| Compound | Symmetry | Case | Method | Remark | Result |
|---|---|---|---|---|---|
| H at an interstitial site in low-density amorphous InGaZnO₄, ρ = 4.75 g cm⁻³ | - | 168-atom sample no. 8, Fermi level at the conduction band minimum, against ½H2 | HSE06 | a learned potential made the glass; the activation energy is too high, to judge by measurements | E_f + E_m (lowest formation energy, long-range migration barrier), q = +1 0.55 eV |
| C interstitial inside the layer of free-standing monolayer 1T-SnS₂ | - | - | HSE06 | depends on the cell's size; the same atoms are lower as another defect; not checked against measurements | binding energy of the free neutral atom to the sheet (positive if bound) 3.82 eV |
| amorphous Ta₂O₅ with 4.7 OH per 100 Å² of surface | - | reaction O-H* + Hf(NEtMe)4 → O-Hf(NEtMe)3* + HNEtMe (Hf(NEtMe)4 = tetrakis(ethylmethylamido)hafnium), 1.27 nm² cell, gas at 10 Pa | transition-state theory on ωB97M-V//r²SCAN+rVV10 | r2SCAN+rVV10 missed its lab check on sticking probabilities; an upper limit; crowded by its periodic images; no saddle was found; one patch of a glass that a learned potential made; the slab has a lower form | log10 of the site-normalised net rate (s⁻¹) at 150 °C, parallel reactions not considered 4.1; log10 of the site-normalised net rate (s⁻¹) at 250 °C, parallel reactions not considered 4.1; log10 of the site-normalised net rate (s⁻¹) at 350 °C, parallel reactions not considered 4.0; log10 of the site-normalised net rate (s⁻¹) at 450 °C, parallel reactions not considered 4.0 |
| bare CoSi2(111), ending in a Si-Co-Si trilayer | - | F atom (in F4Mo; bonded to Mo, and to Si of the surface) of reacted MoF6 (split into F4Mo (on Co and Si) and 2 × F (on Si)), coverage 0.91 per nm² | r²SCAN on r²SCAN+rVV10 geometries | other products may be lower | Bader atomic charge q(F) in the electronic ground state -0.83 e; F Bader charge (core-hole state, incl. hole charge) -0.10 e; ΔN_Bader of the adsorbate (core-hole state minus ground state, overestimates charge transfer) 0.51 |
| reaction between adsorbed H₂O and one oxygen adatom forming 2 surface-bound OH species on the (211) face of iridium | - | - | optB88-vdW//rev-vdW-DF2 | the same calculation in rev-vdW-DF2 missed its lab check | barrier height from the separately adsorbed reactants 0.33 eV |
| hydroxylated α-Al₂O₃ (0001) facet with bridge-bonded OH at a surface concentration of 15.3/nm² | - | C atom (in C5H5Mg; bonded to H, 2 C and Mg; one of 5 alike) of the adsorbed product of the step O-H* + MgCp2 → O-Mg(C5H5)* + CpH, coverage 0.73 per nm² | HSE06 ΔSCF on r²SCAN+rVV10 geometries | not checked against measurements; the product may have lower forms | C 1s BE shift from Cp2Mg vapor (reference atom: C bonded to H, 2 C and Mg) -1.82 eV |
| clean Ge(001)-(2×1) | - | reaction N (adatom) + Ge (top layer) → N (top layer) + Ge (adatom) (an adatom's exchange into the top layer), 2.56 nm² cell | r²SCAN+rVV10 | not checked against measurements | ΔE‡ (from an intermediate) 0.43 eV; reverse activation energy from an intermediate 0.33 eV; overall energy barrier (largest rise from any state to a later one) 0.43 eV |
| (2×1) Si(001) with Cl termination everywhere else | - | band of the bend of SeH bonded to Si (one mode per cell) at the reacting site after the step H2Se(g) → SeH* + H* (at the two atoms of one dimer (bare Si and bare Si)), 2.4 nm² cell | rev-vdW-DF2 | the product may have lower forms | harmonic vibrational frequency 651 cm-1 |
| dissociation of GeH₂Cl into GeH₂ and Cl in the gas phase | - | - | ωB97M-V//ωB97X-D3(BJ) | not checked against measurements | bond dissociation energy at 0 K 2.98 eV |
| monoclinic ZrO₂ | - | substitutional iridium impurity at the zirconium site (Ir(Zr)) | r2SCAN | this charge state isn't settled | Bader charge on Ir for defect charge state q = +1 2.07 e |
| amorphous SiO₂ with a monoclinic HfO₂(001) overlayer | - | O atom (bonded to 4 Hf at 2.10 to 2.45 Å; 2.4 Å from the defect's centre; 2.5 Å into the monoclinic HfO2 from the interface) at an O vacancy (charge +1; spin moment 1 μB; 1.5 Å into the monoclinic HfO2 from the interface) in a stack | r²SCAN ΔSCF on HSE06 geometries | atoms' shifts narrowly missed their lab check; one small model of the interface; the mean of any spin-split line | O 1s core-level shift relative to the mean binding energy inside the defect-free monoclinic HfO₂ 0.76 eV |
| β-Si₃N₄ | P6₃/m, no. 176 | substitutional phosphorus impurity at the silicon site (P(Si)), charge -1, P relaxed off the site, like an interstitial beside a vacancy, no free-carrier scattering, 1e20 defects/cm³, averaged over directions | r²SCAN + T-matrix and Boltzmann transport | this method missed its lab check on dopants that give free carriers; this method makes the pure crystal's conductivity far too high | lattice thermal conductivity κ_L at 300 K in the mass-only approximation for defect scattering 204 W m⁻¹ K⁻¹ |
| isolated system of one neutral phosphorus atom and one neutral iodine atom | - | lowest electronic state found, relative to the separate atoms | scalar-relativistic LDA | not checked against measurements | energy relative to the separated atoms at R = 0.25 Å 8351.4 eV; energy relative to the separated atoms at R = 0.3 Å 5572.6 eV; energy relative to the separated atoms at R = 0.35 Å 3820.1 eV; energy relative to the separated atoms at R = 0.4 Å 2680.2 eV; energy relative to the separated atoms at R = 0.45 Å 1942.9 eV; energy relative to the separated atoms at R = 0.5 Å 1451.5 eV |
| the reaction Ti(N(CH3)2)2N* → Ti(N(CH3)2)2* + N* on N/Ti-terminated TiN(100) | - | - | harmonic transition-state theory on RPBE//rev-vdW-DF2 | the program warned about an electronic state | log10(k_f/s⁻¹) at 200 °C -20.4; log10(k_f/s⁻¹) at 300 °C -14.5; log10(k_f/s⁻¹) at 400 °C -10.4; log10 k_b (s⁻¹ per site, unit coverages) at 300 °C 10.5 |
| gas-phase adduct of RhCl(PF₃) with CH₄ preceding oxidative addition to form RhH(CH₃)Cl(PF₃) | - | triplet | ωB97X-D3(BJ) | a structure keeps a stray imaginary mode | d(C–H) for the bond broken by the reaction 1.10 angstrom; Mayer bond index of the C-H bond that the reaction cleaves 0.94; r(Rh–C) for the bond made in the reaction 2.91 angstrom; Mayer bond order for the rhodium–carbon bond established in the course of the reaction 0.13; r(Rh–H) for the bond made in the reaction 2.46 angstrom; Mayer bond order for the rhodium–hydrogen bond established in the course of the reaction 0.05 |
| SiMe3(OH) adsorbed on α-quartz SiO2(0001) with 9.7 geminal silanols per nm² | - | coverage 0.70 per nm², intact | ωB97M-V//r²SCAN+rVV10 | the same calculation in r2SCAN+rVV10 missed its lab check | E_ad (negative values indicate attraction to the surface) -0.69 eV |
| gaseous Ag(hfac)(PMe3) | - | hfac: hexafluoroacetylacetonato | PBE0-D3(BJ) | - | shortest centre–ligand Ag–O bond length 2.236 angstrom; maximum Ag-O distance between the central atom and its ligands 2.243 angstrom; Ag-P bond distance, center to ligand 2.317 angstrom; q_IAO of the central Ag 0.58 e; Bader charge of the central Ag atom 0.47 e |
| inward diffusion of O at the Al-terminated Al3Ti(110) surface | - | 1.4 O atoms/nm², from its most stable site up to 2.15 Å deep to that 2.15 to 5 Å deep | rev-vdW-DF2 + harmonic transition-state theory | not checked against measurements | log₁₀[k(200 °C)/s⁻¹] 8.0; log₁₀[k(300 °C)/s⁻¹] 8.8; log₁₀[k(400 °C)/s⁻¹] 9.4 |
| vacancy of Se beside a vacancy of Se across the layer in free-standing monolayer 2H-WSe2 | - | - | HSE06 | such sites, shapes and spins missed their lab check | net magnetic moment from spin at q = 0 0.0 μ_B; net magnetic moment from spin at q = -1 1 μ_B; net magnetic moment from spin at q = -2 0.0 μ_B |
| non-crystalline In–Ga–Zn oxide with [In]:[Ga]:[Zn] = 5:1:6 | - | In atom (bonded to 6 O at 2.08 to 2.44 Å), defect-free, quenched sample 1 | r²SCAN with semicore states | such values missed their lab check, which had only other elements; a learned potential made the glass | ¹¹⁵In nuclear quadrupole coupling constant (C_Q) -236 MHz |
| free-standing (011) slab of antipolar orthorhombic (Pbca) HfO₂ with 5 cation layers | - | indexed on a 10.0 × 5.2 × 5.0 Å cell, bare | r²SCAN+rVV10 | not checked against measurements; it may have no barrier to the lower form; only metastable | average bond length of 2-fold coordinated surface O 2.03 angstrom; average Bader charge of 2-fold coordinated surface O -1.31 e; average bond length of 3-fold coordinated surface O 2.14 angstrom; average Bader charge of 3-fold coordinated surface O -1.31 e |
| F⁺ fragment ion production via e⁻ + CoF(NH₂) → Co(NH₂) + F⁺ + 2e⁻ in the gas phase | - | - | B2GP-PLYP-D3(BJ)//ωB97X-D3(BJ) | not checked against measurements | thermodynamic threshold (T = 0 K) 23.01 eV |
| antiparallel bilayer of CdI2-type CaCl2 on InSe sliding from AbbA BaC to AbbA CbA stacking | - | sites lettered from the bottom, anions in capitals, strained to a common lattice | optB86b-vdW | not checked against measurements | a 4.036 angstrom; change in the potential step ΔV = V(vacuum above) − V(vacuum below) 79.1 mV; switchable out-of-plane polarization P_2D (half the absolute change in dipole per area) 0.350 pC/m |
| NiF2(110) | - | reaction Ni* + 2 F* + 2 Al(CH3)3(g) → Ni vacancy + Ni(CH3)2(g) + 2 AlF(CH3)2(g) at a top Ni atom (originally bonded to 5 F), 1.20 nm² cell | ωB97M-V//r²SCAN+rVV10 | r2SCAN+rVV10 missed its lab check on which materials etch; another spin state is close in energy | overall ΔE per removed atom 4.11 eV |